* ZnGaInO4 [P2/m, No. 10], Al substituting for Zn neighboring a Zn vacancy, Ga and Zn ordered in rows, charge 0, spin 1/2, about C1 symmetry, nucleus: O with 2 Ga at 1.87 to 2.17 Å and 2 Zn at 2.04 Å, 2.49 Å from the atom with the most spin: HSE (remark: this charge is never the stable one) ¹⁷O principal hyperfine coupling constant (smallest in magnitude) 1.38 MHz, principal component of A(¹⁷O) with the second-largest magnitude 1.64 MHz, principal component of A(¹⁷O) with the largest absolute value -50.3 MHz, core-polarization contribution to the ¹⁷O isotropic hyperfine coupling constant 14.5 MHz
* low quartz (SiO2), Al substituting for Si neighboring Ge substituting for Si, charge 0, spin 1/2, about C1 symmetry, nucleus: O with 1 Si at 1.60 Å and 1 Al at 1.71 Å, 2.63 Å from the atom with the most spin: HSE (remark: HSE06, which gave the structure, may spread the hole too far) ¹⁷O principal hyperfine coupling constant (smallest in magnitude) 4.47 MHz, principal component of A(¹⁷O) with the second-largest magnitude 4.88 MHz, principal component of A(¹⁷O) with the largest absolute value -66.9 MHz, core-polarization contribution to the ¹⁷O isotropic hyperfine coupling constant 19.8 MHz
* ZrHfO4 [Pc, No. 7], La substituting for Zr, polar orthorhombic phase, Hf and Zr in alternate (001) planes, charge +2, spin 3/2, about C1 symmetry, nucleus: O with 2 Hf at 2.08 to 2.09 Å, 1 O at 2.29 Å and 1 La at 2.43 Å, 4.4 Å from the atom with the most spin: HSE (remark: a lower, rearranged state exists; the ground state is unsure; the defect's images may have set the spin's place) ¹⁷O principal hyperfine coupling constant (smallest in magnitude) 1.71 MHz, principal component of A(¹⁷O) with the second-largest magnitude 2.39 MHz, principal component of A(¹⁷O) with the largest absolute value -57.7 MHz, core-polarization contribution to the ¹⁷O isotropic hyperfine coupling constant 17.2 MHz
* alpha-Al2O3, P substituting for Al, charge +1, spin 1/2, about C3 symmetry, nucleus: O with 4 Al at 1.85 to 2.00 Å, 4.15 Å from the atom with the most spin, mean of 3 alike: HSE (remark: this charge is never the stable one) ¹⁷O principal hyperfine coupling constant (smallest in magnitude) -3.32 MHz, principal component of A(¹⁷O) with the second-largest magnitude -3.33 MHz, principal component of A(¹⁷O) with the largest absolute value -5.05 MHz, core-polarization contribution to the ¹⁷O isotropic hyperfine coupling constant 0.33 MHz
* m-ZrO2, Cu substituting for Zr, charge -2, spin 1/2, about C1 symmetry, nucleus: O with 1 Cu at 1.91 Å and 2 Zr at 1.99 to 2.11 Å, 1.91 Å from the atom with the most spin: HSE ¹⁷O principal hyperfine coupling constant (smallest in magnitude) -32.5 MHz, principal component of A(¹⁷O) with the second-largest magnitude -32.7 MHz, principal component of A(¹⁷O) with the largest absolute value -62.9 MHz, core-polarization contribution to the ¹⁷O isotropic hyperfine coupling constant 7.47 MHz
* monoclinic HfO2, oxygen divacancy, charge -3, spin 1/2, on the O site with 4 Hf at a mean 2.20 Å and the O site with 4 Hf at a mean 2.20 Å, about Ci symmetry, nucleus: O with 3 Hf at 1.99 to 2.38 Å, 4.67 Å from the atom with the most spin, mean of 2 alike: HSE ¹⁷O principal hyperfine coupling constant (smallest in magnitude) -3.93 MHz, principal component of A(¹⁷O) with the second-largest magnitude -3.94 MHz, principal component of A(¹⁷O) with the largest absolute value -5.29 MHz, core-polarization contribution to the ¹⁷O isotropic hyperfine coupling constant 0.18 MHz
* bixbyite In2O3, N substituting for O, charge 0, spin 1/2, about C1 symmetry, nucleus: O with 4 In at 2.11 to 2.27 Å, 2.88 Å from the atom with the most spin: HSE ¹⁷O principal hyperfine coupling constant (smallest in magnitude) -1.64 MHz, principal component of A(¹⁷O) with the second-largest magnitude -2.34 MHz, principal component of A(¹⁷O) with the largest absolute value -25.4 MHz, core-polarization contribution to the ¹⁷O isotropic hyperfine coupling constant 6.25 MHz
* monoclinic Ga2O3, C substituting for O neighboring C substituting for O, charge -1, spin 1/2, on the O site with 3 Ga at a mean 1.87 Å and the O site with 3 Ga at a mean 1.87 Å, about C2h symmetry, nucleus: O with 3 Ga at 1.85 to 1.94 Å, 3.39 Å from the atom with the most spin, mean of 4 alike: HSE ¹⁷O principal hyperfine coupling constant (smallest in magnitude) -0.70 MHz, principal component of A(¹⁷O) with the second-largest magnitude -0.76 MHz, principal component of A(¹⁷O) with the largest absolute value -4.94 MHz, core-polarization contribution to the ¹⁷O isotropic hyperfine coupling constant 0.95 MHz